{"formula": "CsRbS", "sg": "Pnma, #62", "xc": "r²SCAN+rVV10", "net magnetic moment μ [μB/atom]": 0.00}
{"formula": "LiScMo2O8", "sg": "P-3m1, #164", "xc": "r2SCAN", "net magnetic moment μ [μB/atom]": 0.00}
{"formula": "BaNb4O5F", "sg": "P4/mmm, #123", "xc": "PBEsol", "net magnetic moment μ [μB/atom]": 0.00}
{"formula": "ScInOCl2", "sg": "Cmcm, #63", "xc": "r²SCAN+rVV10", "net magnetic moment μ [μB/atom]": 0.00}
{"formula": "Li2ZrAs2", "sg": "P-3m1", "xc": "HSE06", "net magnetic moment μ [μB/atom]": 0.00}
{"formula": "AgGaGeTe4", "sg": "I-4, #82", "xc": "r²SCAN+rVV10", "net magnetic moment μ [μB/atom]": 0.00}
{"formula": "NaTl4", "sg": "C2/m, #12", "xc": "r2SCAN", "net magnetic moment μ [μB/atom]": 0.00}
{"formula": "Cs3SbO3", "sg": "P2_13, #198", "xc": "r2SCAN", "net magnetic moment μ [μB/atom]": 0.00}